Computed values

GaB4O6N in P63mc by DFT-HSE06 => calculated minimum vertical gap between the valence and conduction bands 7.83 eV
NdTaO4 in C2/c by DFT-HSE06 (remark: 4f levels left out) => calculated minimum vertical gap between the valence and conduction bands 6.00 eV
Au<sub>2</sub>AgI<sub>3</sub> in Cmc2<sub>1</sub> by DFT-HSE06 => calculated minimum vertical gap between the valence and conduction bands 2.20 eV
Au<sub>2</sub>Rb<sub>2</sub>Sb in P-3m1 by DFT-HSE06 => calculated minimum vertical gap between the valence and conduction bands 1.99 eV